First-principles data

| formula | symmetry | functional | result |
|---|---|---|---|
| SrCaBiF2 | I4mm, No. 107 | r²SCAN | unscreened Drude plasma energy 4.61 eV; smallest principal Drude plasma energy ħω_p 0.06 eV; energy of the lowest-lying plasmon 2.61 eV; width of the transparent region above the plasmon frequency 0.92 eV; LSPR quality factor −ε′/ε″ (λ = 633 nm) 2.7; solar absorptance αs (opaque) 42 % |
| KCu2AsS3 | P-1, No. 2 | r²SCAN | avg. Bader vol. (K) 21.4 Å^3; avg. Bader vol. (Cu) 13.7 Å^3; avg. Bader vol. (As) 17.4 Å^3; avg. Bader vol. (S) 26.0 Å^3 |
| Ba2SrAs2 | P-3m1, No. 164 | r²SCAN + spin-orbit coupling | spin-orbit-induced spin splitting in the valence band 0.00 meV; linear-in-k valence-band spin-splitting parameter 0.00 eV Å; CB spin splitting 0.00 meV; spin-splitting parameter α of the conduction band 0.00 eV Å |
| NbNi2Pt2 | C2/c | r²SCAN | ħω_p 2.80 eV; RMS Fermi velocity 2.24 ×10⁵ m/s; product of resistivity and mean free path 15.3 ×10⁻¹⁶ Ω m²; lowest Drude plasma frequency 2.48 eV; plasma frequency along the direction where it is highest 3.30 eV; product of bulk resistivity and mean free path (ρ0λ) along the optimal axis 11.6 ×10⁻¹⁶ Ω m² |
| Y2MgAl | Fm-3m, No. 225 | r²SCAN | D(EF) 0.55 per eV per atom |
| La3Ru2In2 | Pnma, No. 62 | r²SCAN | avg. Bader vol. (La) 23.7 Å^3; avg. Bader vol. (Ru) 25.9 Å^3; avg. Bader vol. (In) 25.6 Å^3 |
| Na2Eu(CO3)F3 | Pbca | r²SCAN | O 2p electron count per atom (filled states) 4.8; DOS-weighted average of E − E_VBM over occupied O 2p states -2.84 eV; F 2p electron count per atom (filled states) 5.6; DOS-weighted average of E − E_VBM over occupied F 2p states -3.01 eV |
| Mn3CrO6 | P1, No. 1 | r²SCAN+U | bulk modulus 191 GPa |
| Y5Ga2Te | I4/mcm, No. 140 | r²SCAN | volume 26.6 Å³/atom |
| VFeCoZn | F-43m | r²SCAN | D(EF) 0.40 per eV per atom |
| Ti4CrSb2 | I4/mcm, No. 140 | r²SCAN | Sb 5p electron count per atom (filled states) 3.8; Sb 5p-band center vs. EF (occupied states) -2.90 eV |
| YCuMg14O16 | P4/mmm, No. 123 | r²SCAN | energy above the convex hull 105 meV/atom; E_coh per atom 5.24 eV/atom; calculated density 3.95 g/cm³ |
| Rb2TlGaBr4 | P2/m, No. 10 | r²SCAN+rVV10 | formation energy per atom -1.32 eV/atom |
| MgIn2Te4 | P-42m, No. 111 | r²SCAN+rVV10 | In 5s electron count per atom (filled states) 1.1; DOS-weighted average of E − E_VBM over occupied In 5s states -5.69 eV; In 5p electron count per atom (filled states) 1.7; Te 5s electron count per atom (filled states) 1.8; DOS-weighted average of E − E_VBM over occupied Te 5s states -10.47 eV; Te 5p electron count per atom (filled states) 4.6 |
| Mg2Ag6Sn | C2/m, No. 12 | r²SCAN | volume 18.2 Å³/atom |
| KLi6IrO6 | R-3m, No. 166 | r²SCAN | separation of the two highest valence bands in the VBM spin channel 0.34 eV |